Formula, Symmetry, Theory, Computed VBM–CBM gap [eV], measured
Ti4SnO10, "P-1, #2", evGW0, 3.9, -
α-alumina, -, evGW0, 10.0, band gap = 9.0 eV (sapphire)
LaVN3, "P1, #1", HSE06, 1.6, -
NbW4, "R-3m, #166", r2SCAN, 0.0, -